Q: What does LAK with a full core hole on r2SCAN geometries give for an O atom (neighbours Zn at 1.85 Å (which has 3 O), Ga at 1.92 Å (4 O), Zn at 2.14 Å (4 O), In at 2.41 Å (6 O); 1.92 Å from the defect) at an O vacancy (charge +2; the missing O was bonded to 1 Ga and 2 Zn; nearest metals Zn at 2.0 Å, Zn at 2.0 Å, Ga at 2.6 Å, Ga at 2.9 Å and In at 3.7 Å) in a-InGaZnO$_{4}$ (remark: such values missed their lab check; a learned potential made the glass; includes a lasting rearrangement of the glass)?
A: The O K-edge XANES onset shift (same atom, with defect minus without) is 0.27 eV and the centre-of-gravity shift of the O K-edge absorption spectrum with respect to the same atom in the defect-free cell is -0.19 eV.